Calculated properties

rev-vdW-DF2 predicts that the reaction H2* → 2 H* on Ir(211) (remark: this method missed its lab check; it probably has a faster way to split; the saddle is mainly another motion than the bond's breaking) has a forward activation barrier from the adsorbed reactant of 0.10 eV and an apparent activation energy relative to the gas-phase reactant of 0.04 eV. RPBE//rev-vdW-DF2 gives the reaction TiHNF* → TiNF* + H* on N/Ti-terminated TiN(100) a forward activation barrier from the adsorbed reactant of 1.66 eV. r²SCAN+rVV10//rev-vdW-DF2 gives the reaction CH3N* → CH3* + N* on Al-terminated Al3Ta(110) (remark: the same calculation in rev-vdW-DF2 missed its lab check) a forward activation barrier from the adsorbed reactant of 2.22 eV. rev-vdW-DF2 predicts that the reaction CH3N(CH3)CH2CH2NCH3* → CH3N(CH3)CH2CH2NCH2* + H* on Ni/Si-terminated NiSi(111) (remark: this method missed its lab check) has a forward activation barrier from the adsorbed reactant of 0.83 eV.